We ran DFT-r2SCAN on a Pb atom occupying an In lattice site (Pb_In) (site 1 of 2) in trigonal Al1 Ga1 In1 Sb3 (#156) (1-in-6 replacement) and found that its theoretical gap between filled and empty levels is 0.000 eV.